Calculations on interfacial diffusion of H along the Ti-terminated Al(111)–TiN(111) coincidence boundary (surface cell ratio 13:12, misorientation 16.1°, ε1 = -1.7% and ε2 = -1.7% in TiN) with RPBE (remark: the same calculation in r2SCAN missed its lab check; an idealized interface) yield an Em of interstitial H along [1̄01] of 0.39 eV and an Em of interstitial H along [12̄1] of 0.39 eV.